Relaxed structures from a DFT study of NiCl adsorbed on Si-terminated NiSi2(111) precovered with 3.5 N(CH3)2 per nm²

They can include metastable forms and reference structures, such as a clean host or a free molecule. Learned potentials proposed many of the starting structures, and made any amorphous part.

A slab (C8ClH24N4Ni37Si72), relaxed in rev-vdW-DF2 with the first 54 atoms held:
146
Lattice="11.5344 0 0 -5.7672 9.9891 0 0 0 27.5" pbc="T T F"
Si 0 2.22 6
Si 3.845 2.22 6
Si 7.69 2.22 6
Si -1.922 5.55 6
Si 1.922 5.55 6
Si 5.767 5.55 6
Si -3.845 8.879 6
Si 0 8.879 6
Si 3.845 8.879 6
Ni 1.922 1.11 6.785
Ni 5.767 1.11 6.785
Ni 9.612 1.11 6.785
Ni 0 4.44 6.785
Ni 3.845 4.44 6.785
Ni 7.69 4.44 6.785
Ni -1.922 7.769 6.785
Ni 1.922 7.769 6.785
Ni 5.767 7.769 6.785
Si 0 0 7.57
Si 3.845 0 7.57
Si 7.69 0 7.57
Si -1.922 3.33 7.57
Si 1.922 3.33 7.57
Si 5.767 3.33 7.57
Si -3.845 6.659 7.57
Si 0 6.659 7.57
Si 3.845 6.659 7.57
Si 1.922 1.11 9.139
Si 5.767 1.11 9.139
Si 9.612 1.11 9.139
Si 0 4.44 9.139
Si 3.845 4.44 9.139
Si 7.69 4.44 9.139
Si -1.922 7.769 9.139
Si 1.922 7.769 9.139
Si 5.767 7.769 9.139
Ni 0 0 9.924
Ni 3.845 0 9.924
Ni 7.69 0 9.924
Ni -1.922 3.33 9.924
Ni 1.922 3.33 9.924
Ni 5.767 3.33 9.924
Ni -3.845 6.659 9.924
Ni 0 6.659 9.924
Ni 3.845 6.659 9.924
Si 0 2.22 10.709
Si 3.845 2.22 10.709
Si 7.69 2.22 10.709
Si -1.922 5.55 10.709
Si 1.922 5.55 10.709
Si 5.767 5.55 10.709
Si -3.845 8.879 10.709
Si 0 8.879 10.709
Si 3.845 8.879 10.709
Si -1.893 3.316 12.288
Si 1.948 3.308 12.293
Si 5.791 3.311 12.286
Si 0.029 6.628 12.277
Si 3.879 6.64 12.283
Si -3.827 6.651 12.285
Si -5.741 9.985 12.291
Si -1.908 9.976 12.276
Si 1.959 9.979 12.273
Ni 3.87 2.19 13.047
Ni -1.902 5.54 13.043
Ni 5.794 5.528 13.047
Ni 0.025 8.857 13.001
Ni 3.871 8.865 13.044
Ni 0.025 2.207 13.076
Ni 7.721 2.2 13.055
Ni 1.963 5.528 13.055
Ni -3.821 8.876 13.062
Si 5.794 1.093 13.833
Si 1.963 7.744 13.841
Si -1.913 7.751 13.848
Si 1.945 1.106 13.925
Si 9.65 1.086 13.899
Si 0.027 4.432 13.861
Si 3.882 4.401 13.889
Si 7.712 4.423 13.857
Si 5.794 7.751 13.854
Si 0.041 8.806 15.29
Si 0.057 2.218 15.531
Si 3.914 2.175 15.49
Si 7.742 2.162 15.464
Si -1.924 5.53 15.455
Si 1.982 5.495 15.469
Si 5.813 5.516 15.489
Si -3.81 8.897 15.508
Si 3.908 8.858 15.458
Ni 5.827 1.021 16.085
Ni 7.712 4.373 16.123
Ni 0.015 4.454 16.125
Ni -1.898 7.747 16.12
Ni 1.978 7.73 16.118
Ni 5.818 7.742 16.118
Ni 1.972 1.13 16.228
Ni 9.684 1.068 16.2
Ni 3.904 4.376 16.18
Si -1.892 3.325 16.905
Si 0.033 6.623 16.916
Si 3.912 6.622 16.89
Si 1.997 9.967 16.93
Si -3.821 6.651 17.02
Si -1.899 9.98 16.97
Si 5.823 3.286 17.051
Si 1.957 3.364 17.086
Si -5.689 9.968 17.084
Ni 0.053 8.86 17.579
N 5.921 2.884 18.744
N 1.664 3.662 18.786
N 7.73 6.506 18.756
N 5.842 9.791 18.816
H 0.155 2.186 18.944
H 8.031 2.862 18.866
H 3.767 9.377 18.885
H 3.822 2.769 19.004
H 3.09 5.199 19.047
H -1.701 6.534 18.966
H 5.64 6.634 18.998
H 2.084 0.369 19.131
H 7.226 1.363 19.449
C 7.152 2.468 19.397
H 1.402 5.7 19.377
C 4.75 2.508 19.527
C 0.515 3.084 19.464
H -0.321 3.811 19.522
C 2.128 4.864 19.462
C -2.592 6.139 19.473
C 6.523 6.252 19.531
H -2.489 5.038 19.569
C 4.636 9.452 19.555
H 4.755 1.421 19.735
H 6.37 5.172 19.712
C -4.498 9.834 19.651
Cl 0.191 8.735 19.795
H -4.139 8.823 19.908
H 4.74 8.487 20.082
H 10.179 0.24 20.312
H 7.171 2.852 20.434
H 0.79 2.804 20.497
H 4.759 3.04 20.497
H 2.267 4.654 20.538
H -2.61 6.576 20.486
H 6.592 6.762 20.508
H 1.051 0.388 20.588

A slab (C8ClH24N4Ni37Si72), relaxed in rev-vdW-DF2 with the first 54 atoms held:
146
Lattice="11.5344 0 0 -5.7672 9.9891 0 0 0 27.5" pbc="T T F"
Si 0 2.22 6
Si 3.845 2.22 6
Si 7.69 2.22 6
Si -1.922 5.55 6
Si 1.922 5.55 6
Si 5.767 5.55 6
Si -3.845 8.879 6
Si 0 8.879 6
Si 3.845 8.879 6
Ni 1.922 1.11 6.785
Ni 5.767 1.11 6.785
Ni 9.612 1.11 6.785
Ni 0 4.44 6.785
Ni 3.845 4.44 6.785
Ni 7.69 4.44 6.785
Ni -1.922 7.769 6.785
Ni 1.922 7.769 6.785
Ni 5.767 7.769 6.785
Si 0 0 7.57
Si 3.845 0 7.57
Si 7.69 0 7.57
Si -1.922 3.33 7.57
Si 1.922 3.33 7.57
Si 5.767 3.33 7.57
Si -3.845 6.659 7.57
Si 0 6.659 7.57
Si 3.845 6.659 7.57
Si 1.922 1.11 9.139
Si 5.767 1.11 9.139
Si 9.612 1.11 9.139
Si 0 4.44 9.139
Si 3.845 4.44 9.139
Si 7.69 4.44 9.139
Si -1.922 7.769 9.139
Si 1.922 7.769 9.139
Si 5.767 7.769 9.139
Ni 0 0 9.924
Ni 3.845 0 9.924
Ni 7.69 0 9.924
Ni -1.922 3.33 9.924
Ni 1.922 3.33 9.924
Ni 5.767 3.33 9.924
Ni -3.845 6.659 9.924
Ni 0 6.659 9.924
Ni 3.845 6.659 9.924
Si 0 2.22 10.709
Si 3.845 2.22 10.709
Si 7.69 2.22 10.709
Si -1.922 5.55 10.709
Si 1.922 5.55 10.709
Si 5.767 5.55 10.709
Si -3.845 8.879 10.709
Si 0 8.879 10.709
Si 3.845 8.879 10.709
Si -1.896 3.325 12.293
Si 1.927 3.325 12.278
Si 5.8 3.324 12.274
Si -3.805 6.633 12.297
Si 0.023 6.642 12.295
Si 3.869 6.637 12.29
Si -5.74 9.97 12.285
Si -1.896 9.962 12.274
Si 1.955 9.978 12.284
Ni 3.867 2.208 12.989
Ni 3.872 8.855 13.041
Ni 0.026 2.206 13.052
Ni 7.711 2.218 13.058
Ni -1.883 5.531 13.079
Ni 1.939 5.529 13.056
Ni 5.802 5.529 13.056
Ni -3.811 8.855 13.053
Ni 0.032 8.87 13.05
Si 1.946 1.089 13.84
Si 5.795 1.1 13.845
Si 9.636 1.092 13.837
Si 3.871 4.435 13.851
Si 7.73 4.435 13.924
Si -1.885 7.746 13.888
Si 1.95 7.745 13.859
Si 5.796 7.746 13.852
Si 0.027 4.414 13.95
Si 3.865 2.216 15.265
Si 0.025 2.193 15.473
Si 7.737 2.219 15.47
Si 1.932 5.52 15.515
Si 5.811 5.524 15.505
Si 3.903 8.824 15.453
Si -3.771 8.856 15.475
Si 0.054 8.863 15.461
Si -1.877 5.533 15.577
Ni 1.97 1.101 16.115
Ni 5.803 1.107 16.126
Ni 9.641 1.061 16.094
Ni 3.872 4.42 16.124
Ni 1.968 7.74 16.124
Ni 5.841 7.746 16.113
Ni 7.741 4.428 16.233
Ni -1.842 7.759 16.16
Ni 0.025 4.385 16.266
Si 1.971 9.946 16.874
Si -5.735 9.957 16.88
Si 1.957 3.304 17.024
Si 5.845 3.339 16.962
Si 3.876 6.612 17.026
Si -1.873 9.911 16.967
Si 9.627 3.263 17.09
Si 0.034 6.614 17.093
Si -3.812 6.653 17.084
Ni 3.955 2.152 17.497
N 9.537 2.838 18.79
N 3.981 6.726 18.762
N 0.124 6.777 18.826
N -3.733 6.878 18.815
H 3.325 8.732 18.826
H -0.373 8.83 18.828
H -4.399 8.885 18.804
H 0.093 2.609 18.958
H 7.436 2.927 19.006
H 4.618 4.741 19.09
H 0.542 4.753 19.196
H 8.517 4.935 19.2
H 8.146 1.322 19.339
Cl 2.689 2.749 19.344
C 8.31 2.418 19.439
C 3.915 8.018 19.422
C -3.784 8.2 19.408
C -0.826 2.332 19.485
C 0.116 8.079 19.468
H -2.776 8.653 19.506
H 10.687 1.225 19.563
C 4.606 5.711 19.601
H 4.921 8.456 19.577
C 0.627 5.724 19.695
C -3.136 5.897 19.708
H 1.138 8.438 19.691
H 5.644 5.995 19.851
H 1.69 5.885 19.954
H -2.134 6.224 20.04
H 3.434 7.912 20.412
H -0.443 8.03 20.42
H -4.229 8.144 20.418
H -0.773 2.747 20.509
H 8.353 2.657 20.517
H 4.035 5.591 20.539
H 0.041 5.69 20.632
H 7.766 5.754 20.605

A slab (C8ClH24N4Ni37Si72), relaxed in rev-vdW-DF2 with the first 54 atoms held:
146
Lattice="11.5344 0 0 -5.7672 9.9891 0 0 0 27.5" pbc="T T F"
Si 0 2.22 6
Si 3.845 2.22 6
Si 7.69 2.22 6
Si -1.922 5.55 6
Si 1.922 5.55 6
Si 5.767 5.55 6
Si -3.845 8.879 6
Si 0 8.879 6
Si 3.845 8.879 6
Ni 1.922 1.11 6.785
Ni 5.767 1.11 6.785
Ni 9.612 1.11 6.785
Ni 0 4.44 6.785
Ni 3.845 4.44 6.785
Ni 7.69 4.44 6.785
Ni -1.922 7.769 6.785
Ni 1.922 7.769 6.785
Ni 5.767 7.769 6.785
Si 0 0 7.57
Si 3.845 0 7.57
Si 7.69 0 7.57
Si -1.922 3.33 7.57
Si 1.922 3.33 7.57
Si 5.767 3.33 7.57
Si -3.845 6.659 7.57
Si 0 6.659 7.57
Si 3.845 6.659 7.57
Si 1.922 1.11 9.139
Si 5.767 1.11 9.139
Si 9.612 1.11 9.139
Si 0 4.44 9.139
Si 3.845 4.44 9.139
Si 7.69 4.44 9.139
Si -1.922 7.769 9.139
Si 1.922 7.769 9.139
Si 5.767 7.769 9.139
Ni 0 0 9.924
Ni 3.845 0 9.924
Ni 7.69 0 9.924
Ni -1.922 3.33 9.924
Ni 1.922 3.33 9.924
Ni 5.767 3.33 9.924
Ni -3.845 6.659 9.924
Ni 0 6.659 9.924
Ni 3.845 6.659 9.924
Si 0 2.22 10.709
Si 3.845 2.22 10.709
Si 7.69 2.22 10.709
Si -1.922 5.55 10.709
Si 1.922 5.55 10.709
Si 5.767 5.55 10.709
Si -3.845 8.879 10.709
Si 0 8.879 10.709
Si 3.845 8.879 10.709
Si -1.899 3.313 12.283
Si 1.948 3.301 12.278
Si 5.799 3.319 12.283
Si -3.821 6.659 12.292
Si 0.01 6.651 12.275
Si 3.877 6.652 12.277
Si -5.737 9.967 12.295
Si -1.901 9.969 12.295
Si 1.948 9.966 12.289
Ni 3.878 2.206 13.048
Ni 7.717 2.196 13.04
Ni 1.944 5.533 12.999
Ni 0.027 2.2 13.051
Ni -1.898 5.54 13.052
Ni 5.791 5.548 13.058
Ni -3.818 8.869 13.073
Ni 0.02 8.856 13.056
Ni 3.877 8.856 13.057
Si 0.019 4.421 13.841
Si 3.878 4.425 13.845
Si 7.714 4.42 13.84
Si 1.954 1.094 13.888
Si 5.796 1.085 13.857
Si 9.639 1.085 13.854
Si -1.907 7.755 13.92
Si 1.949 7.76 13.852
Si 5.804 7.762 13.934
Si 1.961 5.523 15.289
Si 0.057 2.19 15.471
Si 3.901 2.196 15.465
Si 7.74 2.171 15.452
Si -1.895 5.531 15.464
Si 5.817 5.544 15.479
Si 0.015 8.846 15.502
Si 3.889 8.85 15.507
Si -3.812 8.869 15.573
Ni 5.819 1.077 16.119
Ni 9.672 1.083 16.114
Ni 0.043 4.424 16.115
Ni 3.884 4.43 16.122
Ni 7.725 4.394 16.096
Ni 1.956 7.737 16.124
Ni 1.99 1.107 16.158
Ni -1.902 7.731 16.224
Ni 5.815 7.753 16.247
Si -1.9 3.29 16.881
Si 1.96 3.279 16.943
Si 5.813 3.285 16.895
Si 0.019 6.647 16.944
Si 3.901 6.656 16.96
Si 1.951 9.936 17.028
Si -3.808 6.601 17.088
Si -5.743 9.983 17.091
Si -1.893 9.95 17.08
Ni 1.96 5.522 17.572
N 7.788 0.021 18.764
N 3.969 0.109 18.812
N 0.09 0.227 18.816
H 3.399 2.149 18.841
H 7.303 2.077 18.818
H -0.495 2.262 18.789
N 7.719 6.176 18.788
H -1.709 6.014 18.94
H 5.611 6.169 19.01
H 2.366 7.952 19.138
H -1.212 8.104 19.145
H 6.403 8.231 19.232
C 7.803 1.312 19.433
C 0.089 1.557 19.402
H 6.403 4.624 19.417
C 3.929 1.41 19.461
H 1.109 1.974 19.51
H -2.602 4.574 19.486
C -2.621 5.684 19.456
C 6.511 5.728 19.463
H 8.834 1.658 19.639
C 2.52 8.931 19.61
H 4.945 1.802 19.66
C -1.261 9.06 19.68
C -5.143 9.209 19.721
Cl 1.922 5.225 19.777
H 3.597 9.059 19.824
H -0.243 9.316 20.022
H -4.106 9.452 20.019
H 7.268 1.244 20.397
H 3.396 1.338 20.426
H -0.369 1.524 20.407
H 6.541 6.021 20.528
H -2.585 6.053 20.497
H -1.904 8.932 20.57
H 1.977 8.926 20.571
H 5.773 9.147 20.635

A slab (C8ClH24N4Ni37Si72), relaxed in rev-vdW-DF2 with the first 54 atoms held:
146
Lattice="11.5344 0 0 -5.7672 9.9891 0 0 0 27.5" pbc="T T F"
Si 0 2.22 6
Si 3.845 2.22 6
Si 7.69 2.22 6
Si -1.922 5.55 6
Si 1.922 5.55 6
Si 5.767 5.55 6
Si -3.845 8.879 6
Si 0 8.879 6
Si 3.845 8.879 6
Ni 1.922 1.11 6.785
Ni 5.767 1.11 6.785
Ni 9.612 1.11 6.785
Ni 0 4.44 6.785
Ni 3.845 4.44 6.785
Ni 7.69 4.44 6.785
Ni -1.922 7.769 6.785
Ni 1.922 7.769 6.785
Ni 5.767 7.769 6.785
Si 0 0 7.57
Si 3.845 0 7.57
Si 7.69 0 7.57
Si -1.922 3.33 7.57
Si 1.922 3.33 7.57
Si 5.767 3.33 7.57
Si -3.845 6.659 7.57
Si 0 6.659 7.57
Si 3.845 6.659 7.57
Si 1.922 1.11 9.139
Si 5.767 1.11 9.139
Si 9.612 1.11 9.139
Si 0 4.44 9.139
Si 3.845 4.44 9.139
Si 7.69 4.44 9.139
Si -1.922 7.769 9.139
Si 1.922 7.769 9.139
Si 5.767 7.769 9.139
Ni 0 0 9.924
Ni 3.845 0 9.924
Ni 7.69 0 9.924
Ni -1.922 3.33 9.924
Ni 1.922 3.33 9.924
Ni 5.767 3.33 9.924
Ni -3.845 6.659 9.924
Ni 0 6.659 9.924
Ni 3.845 6.659 9.924
Si 0 2.22 10.709
Si 3.845 2.22 10.709
Si 7.69 2.22 10.709
Si -1.922 5.55 10.709
Si 1.922 5.55 10.709
Si 5.767 5.55 10.709
Si -3.845 8.879 10.709
Si 0 8.879 10.709
Si 3.845 8.879 10.709
Si -1.91 3.315 12.294
Si 1.947 3.307 12.287
Si 5.785 3.315 12.288
Si -3.818 6.643 12.283
Si 0.031 6.632 12.273
Si 3.883 6.642 12.284
Si -5.738 9.981 12.284
Si -1.907 9.981 12.28
Si 1.954 9.982 12.275
Ni 1.961 5.525 13.046
Ni 5.799 5.534 13.046
Ni 0.028 8.863 12.997
Ni 3.877 8.874 13.045
Ni 0.017 2.208 13.064
Ni 3.869 2.201 13.061
Ni 7.693 2.194 13.063
Ni -1.889 5.547 13.057
Ni -3.815 8.861 13.057
Si 1.959 7.751 13.813
Si 1.947 1.091 13.868
Si 5.776 1.095 13.905
Si 9.627 1.103 13.884
Si 0.03 4.429 13.87
Si 3.889 4.421 13.882
Si 7.718 4.421 13.854
Si 5.794 7.749 13.863
Si -1.897 7.763 13.885
Si 0.041 8.858 15.292
Si 3.892 8.854 15.448
Si 0.012 2.212 15.473
Si 3.871 2.167 15.518
Si 7.696 2.185 15.511
Si -1.851 5.548 15.477
Si 2.013 5.518 15.453
Si 5.842 5.499 15.489
Si -3.794 8.862 15.475
Ni 1.928 1.091 16.134
Ni 0.075 4.433 16.145
Ni 7.781 4.414 16.116
Ni 1.969 7.745 16.056
Ni 5.802 7.731 16.141
Ni 5.772 1.067 16.2
Ni 9.632 1.089 16.181
Ni 3.933 4.404 16.163
Ni -1.878 7.778 16.183
Si 1.976 3.321 16.903
Si -3.812 6.615 16.907
Si 0.071 6.593 16.945
Si -5.742 9.955 16.879
Si -1.881 3.298 17.032
Si 3.892 6.627 17.008
Si 1.996 9.963 16.954
Si 5.835 3.279 17.069
Si -1.908 9.957 17.217
Ni 0.121 8.789 17.558
N 3.619 6.794 18.717
N 3.169 0.239 18.794
N 6.053 3.345 18.793
N -1.703 3.412 18.766
H -2.264 5.45 18.848
H 2.658 4.929 18.947
H 5.597 5.41 18.896
H 4.678 8.608 18.904
H 3.885 2.219 18.976
H -3.225 8.23 19.013
H 6.452 1.288 19.119
H 10.402 1.408 19.09
C -1.672 4.715 19.414
C 3.302 1.474 19.536
C -1.01 2.399 19.548
C 6.047 4.614 19.503
H -0.639 5.109 19.507
C 2.757 5.893 19.469
C 3.937 8.008 19.453
C -3.315 9.202 19.52
C 6.61 2.264 19.595
H 0.075 2.618 19.628
H 1.754 6.334 19.618
H 3.031 8.62 19.628
H -4.394 9.45 19.605
H 2.309 1.91 19.765
H 7.693 2.411 19.76
H 7.072 4.923 19.783
Cl 0.154 8.592 19.783
H 5.456 4.521 20.433
H -2.098 4.642 20.431
H 4.367 7.745 20.438
H 3.821 1.28 20.493
H 3.196 5.704 20.466
H -2.894 9.098 20.536
H 6.109 2.237 20.579
H 10.11 2.367 20.572
